{"formula": "wurtzite GaN", "sg": "P6₃mc, no. 186", "case": "In_Ga–Fᵢ, charge 0, spin 1/2, about C1 symmetry, nucleus: Ga with 4 N at 1.93 to 1.95 Å, 4.54 Å from the atom with the most spin", "xc": "DFT-HSE06", "remark": "this charge is never the stable one; the isotropic part lacks core polarization", "isotropic hf interaction constant a of ⁶⁹Ga [MHz]": 16.4, "b(⁶⁹Ga) (axial hf term, A∥ = a + 2b) [MHz]": 3.12}
{"formula": "β-Ga₂O₃", "sg": "C2/m, no. 12", "case": "Li_Ga–Si_Ga, charge 0, spin 1/2, on the Ga site with 4 O at a mean 1.84 Å and the Ga site with 4 O at a mean 1.84 Å, about C1 symmetry, nucleus: Ga with 4 O at 1.83 to 1.86 Å, 3.3 Å from the atom with the most spin", "xc": "DD-PBE0 on HSE06 geometries", "remark": "the isotropic part lacks core polarization", "isotropic hf interaction constant a of ⁶⁹Ga [MHz]": -13.5, "b(⁶⁹Ga) (axial hf term, A∥ = a + 2b) [MHz]": 0.49}